Computed values

At the HSEsol level, MgCr5O8 in F-43m, #216 shows a maximum spin magnetic moment on a single atom of 3.587 Bohr magnetons.